LDA predicts that tetragonal CSi7 (space group I-42m, tetragonal) has a calculated Eg of 0.5 eV.
optPBE-vdW gives orthorhombic PdPtYLa (space group Amm2, orthorhombic) a calculated Eg of 0.0 eV.
TASK gives rhombohedral Cu3In2KP2 (space group R-3m, rhombohedral) a calculated Eg of 0.0 eV.
HSE06 predicts that tetragonal InSc2N3 (space group I4/mmm, tetragonal) (5 GPa) has a calculated Eg of 1.6 eV.
BLYP gives hexagonal Y4C2SbAs (space group P-6m2, hexagonal) a calculated Eg of 0.0 eV.
r2SCAN gives rhombohedral GeSn9 (space group R3m, rhombohedral) a calculated Eg of 0.0 eV.
rVV10 gives monoclinic AsFCl2 (space group Cm, monoclinic) (1.5 GPa) a calculated Eg of 3.1 eV.
r2SCAN predicts that Ta5Pt (space group P2/m) has a calculated Eg of 0.0 eV.